## PdZn2 in P-3m1
DFT-LDA results
density of states within about 0.2 eV of the Fermi level: 0.346 states/eV per atom
mean Fermi velocity: 8.548 10⁵ m/s